When ordered Sc0.25Ga0.25Al0.5N (P3m1) is calculated with r2SCAN, the computed energy gap is 3.26 eV. We ran LDA+U on Sc2ZnSiO6 (R3) and found that its elastic stiffness c33 is 219.7 GPa, its elastic stiffness c44 is 67.41 GPa, its ν (Hill average) is 0.314, its longitudinal sound speed in the polycrystalline material is 7.694 km/s, its transverse elastic wave velocity in the polycrystal is 4.008 km/s and its θ_D from elastic constants is 623.0 K. When Sb2Te2S (C2/m) is calculated with r2SCAN+D3(BJ), the highest zone-center phonon frequency of the computed cell is 209.1 cm⁻¹. When TaV2C (P6_3/mmc) is calculated with PBEsol, the heat of formation is -0.31 eV atom⁻¹.